Calculated properties

Q: What does HSE03 give for Cd1 S3 Sn1 (R-3)?
A: The calculated smallest direct gap is 1.495 eV.